First-principles data

At the transition-state theory on rev-vdW-DF2//r2SCAN+rVV10 level, the reaction WCl5 → WCl4* + Cl* on amorphous Al2O3 surface bearing 7.2 OH groups per nm² (surface cell area 1.11 nm², p = 10 Pa) (remark: this method missed its lab check on sticking probabilities; a higher saddle may lie on the way; an unconfirmed saddle; includes a surface proton's move; one patch of a glass that a learned potential made; other bonds change too; the adsorbed molecule has a nearly broken bond; the slab has a lower form; with estimated vibrations) shows a common logarithm of the forward reaction rate coefficient (per second, from the adsorbed state) at 250 °C of 8.1.